First-principles data

| compound | space group | case | observed | theory | remark | result |
|---|---|---|---|---|---|---|
| MnFeNi2P2 | Pmn21 | +2% biaxial strain in the (001) plane, other dimensions held | - | DFT (PBEsol) | - | density of electronic states g(E) within roughly 0.4 eV on either side of the Fermi level 0.704 states/eV per atom; spin polarization near E<sub>F</sub> -48.72 %; highest spin moment of any atom 1.970 μB; strain energy per atom 10.90 meV per atom; average in-plane stress (tensile positive) 8.163 GPa |
| NbBi2O6 | Pbca | at 20 GPa | - | DFT (PBEsol) | - | density of electronic states g(E) within roughly 0.4 eV on either side of the Fermi level 0.338 states/eV per atom |
| NbSn2 | Fddd | +1% uniaxial strain along [010], other dimensions held | - | DFT (PBE) | - | density of electronic states g(E) within roughly 0.4 eV on either side of the Fermi level 0.509 states/eV per atom |
| PtSSe | No. 156 | P3m1 order with 38% unlike pairs | - | rev-vdW-DF2 | - | density of electronic states g(E) within roughly 0.4 eV on either side of the Fermi level 0.203 states/eV per atom |
| Al8N5P3 | P3m1 | - | - | DFT (PBEsol) | - | density of electronic states g(E) within roughly 0.4 eV on either side of the Fermi level 0.058 states/eV per atom |
| Se<sub>8</sub>Ti<sub>5</sub>Tl | No. 12 | - | - | PW91 | - | density of electronic states g(E) within roughly 0.4 eV on either side of the Fermi level 0.729 states/eV per atom |
| TiMoNi2Si2 | Pmc21 | - | - | DFT-LDA | - | density of electronic states g(E) within roughly 0.4 eV on either side of the Fermi level 0.636 states/eV per atom |
| F<sub>3</sub>HgNi | No. 221 | spins ferromagnetic | - | DFT-LDA | - | density of electronic states g(E) within roughly 0.4 eV on either side of the Fermi level 0.701 states/eV per atom; spin polarization near E<sub>F</sub> -33.76 %; highest spin moment of any atom 1.581 μB |
| O<sub>8</sub>TiVW<sub>2</sub> | No. 47 | +5.4% shear strain between [010] and [001] | - | DFT (r2SCAN) | - | density of electronic states g(E) within roughly 0.4 eV on either side of the Fermi level 0.623 states/eV per atom; strain energy per atom 9.453 meV per atom |
| α-silver(II) fluoride | - | -1% uniaxial strain along [100] | - | rVV10 | - | density of electronic states g(E) within roughly 0.4 eV on either side of the Fermi level 0.555 states/eV per atom |
| NbS<sub>4</sub>Te<sub>4</sub>W<sub>3</sub> | No. 156 | - | - | PBE+D3(BJ) | doubtful | density of electronic states g(E) within roughly 0.4 eV on either side of the Fermi level 0.264 states/eV per atom |
| rock-salt indium nitride | No. 225 | started as Pmmn | - | DFT (PBE) | - | density of electronic states g(E) within roughly 0.4 eV on either side of the Fermi level 0.039 states/eV per atom; energy relative to zinc blende 204.6 meV per atom |
| MoNbSe<sub>8</sub>W<sub>2</sub> | No. 25 | -2.25% biaxial strain in the (010) plane | - | DFT (PBEsol) | doubtful | density of electronic states g(E) within roughly 0.4 eV on either side of the Fermi level 0.287 states/eV per atom |
| Ge<sub>3</sub>Pd<sub>6</sub>Si<sub>3</sub>Ti | No. 187 | - | - | DFT (r2SCAN) | - | density of electronic states g(E) within roughly 0.4 eV on either side of the Fermi level 0.440 states/eV per atom; spin polarization near E<sub>F</sub> 11.09 %; highest spin moment of any atom 0.827 μB |
| iron digermanide (FeGe<sub>2</sub>) | No. 69 | +2% biaxial strain in the (110) plane | unstrained FeGe2 (I4/mcm): ordered moment 1 μB (for Fe, 4.2 K, approximate) | rSCAN | doubtful: the run may have ended in a false, metastable or unconverged electronic or spin state | density of electronic states g(E) within roughly 0.4 eV on either side of the Fermi level 0.336 states/eV per atom; highest spin moment of any atom 1.960 μB |
| NbTi3O8 | P63mc | - | - | optB86b-vdW | doubtful | density of electronic states g(E) within roughly 0.4 eV on either side of the Fermi level 0.317 states/eV per atom |
| C<sub>5</sub>GeSi<sub>4</sub>Sn<sub>2</sub> | No. 6 | -1.2% uniaxial strain along [100] | - | DFT (r2SCAN) | - | density of electronic states g(E) within roughly 0.4 eV on either side of the Fermi level 0.085 states/eV per atom; strain energy per atom 1.266 meV per atom; stress along the uniaxial loading direction (positive for tension) -2.430 GPa |
| Ga<sub>4</sub>LaRh<sub>6</sub>Y | No. 191 | - | - | DFT (PBE) | doubtful | density of electronic states g(E) within roughly 0.4 eV on either side of the Fermi level 0.537 states/eV per atom |
| ordered Hf<sub>0.2</sub>Ti<sub>0.8</sub>Se<sub>2</sub> | No. 164 | +1.5% biaxial strain in the (0001) plane, other dimensions held | - | PBE+D3(BJ) | - | density of electronic states g(E) within roughly 0.4 eV on either side of the Fermi level 0.294 states/eV per atom; strain energy per atom 3.834 meV per atom; average in-plane stress (tensile positive) 2.035 GPa |
| Mg10TlIn | C2 | -1.2% biaxial strain in the (001) plane | - | DFT (PBEsol) | - | density of electronic states g(E) within roughly 0.4 eV on either side of the Fermi level 0.385 states/eV per atom; strain energy per atom 1.578 meV per atom; average in-plane stress (tensile positive) -0.900 GPa |
| Os<sub>4</sub>Sb<sub>12</sub>Y | No. 204 | - | - | DFT (PBE) | doubtful | density of electronic states g(E) within roughly 0.4 eV on either side of the Fermi level 0.338 states/eV per atom |
| Co<sub>4</sub>NiSi<sub>10</sub> | No. 166 | +1.6% biaxial strain in the (10-10) plane | - | DFT-LDA | - | density of electronic states g(E) within roughly 0.4 eV on either side of the Fermi level 0.281 states/eV per atom; strain energy per atom 6.179 meV per atom; average in-plane stress (tensile positive) 4.957 GPa |
| NbO<sub>8</sub>Ta<sub>2</sub>W | No. 44 | -0.8% biaxial strain in the (001) plane | - | DFT (PBEsol) | - | density of electronic states g(E) within roughly 0.4 eV on either side of the Fermi level 0.389 states/eV per atom; strain energy per atom 1.688 meV per atom; average in-plane stress (tensile positive) -2.742 GPa |
| HfPbPd | No. 63 | at 10 GPa | - | DFT (PBEsol) | doubtful: the average over energy may be far from the value at the Fermi level itself, and can even change the other way | density of electronic states g(E) within roughly 0.4 eV on either side of the Fermi level 0.582 states/eV per atom |
| MoSi3C4 | Cm | -2% uniaxial strain along [001] | - | DFT (PBE) | doubtful: the average over energy may be far from the value at the Fermi level itself, and can even change the other way | density of electronic states g(E) within roughly 0.4 eV on either side of the Fermi level 0.231 states/eV per atom |
| HfZrN2 | P-6m2 | +1.5% biaxial strain in the (0001) plane | - | DFT (PBEsol) | - | density of electronic states g(E) within roughly 0.4 eV on either side of the Fermi level 0.249 states/eV per atom |
| molybdenum dioxide (MoO<sub>2</sub>) | No. 227 | - | - | revTPSS | - | density of electronic states g(E) within roughly 0.4 eV on either side of the Fermi level 0.667 states/eV per atom |
| CoFePt<sub>2</sub> | No. 123 | - | - | DFT (r2SCAN) | not the ground state | density of electronic states g(E) within roughly 0.4 eV on either side of the Fermi level 0.624 states/eV per atom; highest spin moment of any atom 3.323 μB |
| SbBN2 | P-62m | - | - | DFT-LDA | - | density of electronic states g(E) within roughly 0.4 eV on either side of the Fermi level 0.373 states/eV per atom |
| O<sub>4</sub>PtRh | No. 47 | +2.4% biaxial strain in the (001) plane | - | DFT (PBE) | - | density of electronic states g(E) within roughly 0.4 eV on either side of the Fermi level 0.629 states/eV per atom; strain energy per atom 18.63 meV per atom; average in-plane stress (tensile positive) 11.05 GPa |
| SbB5N6 | R32 | - | - | PBE+D3(BJ) | doubtful | density of electronic states g(E) within roughly 0.4 eV on either side of the Fermi level 0.361 states/eV per atom |
| Hf<sub>3</sub>Se<sub>5</sub>Te<sub>3</sub>W | No. 156 | - | - | DFT (PBE) | - | density of electronic states g(E) within roughly 0.4 eV on either side of the Fermi level 0.339 states/eV per atom |